First-principles data

At the DFT-PBEsol level, AgTlSnF₆ (space group P312, no. 149) shows a volume of 19.2 Å³ per atom.

According to GFN1-xTB (tight binding), InGa₂P₃ (space group P3m1, no. 156) has a volume of 23.5 Å³ per atom.

According to SCAN, L12 PdAu₃ has a volume of 16.4 Å³ per atom.

According to DFT-HSE06, Mg₂YFe₂ (space group I4/mmm, no. 139) (remark: doubtful) has a volume of 21.4 Å³ per atom.